Calculated properties

formula, case, theory, remark, C_Q (e²qQ/h) of ¹¹⁵In [MHz], electric field gradient asymmetry parameter
low-density amorphous structure of InGaZnO4 at 4.75 grams per cubic centimetre, "In atom (bonded to 4 O; to 5 O without the defect; 2.57 Å from the defect) at an O vacancy (charge 0; the missing O was bonded to 2 In, 1 Ga and 1 Zn; nearest metals Zn at 1.8 Å, Ga at 1.9 Å, In at 2.6 Å, In at 2.6 Å and Ga at 3.3 Å)", r²SCAN, "such values missed their lab check, which had only other elements; a learned potential made the glass", 385, 0.46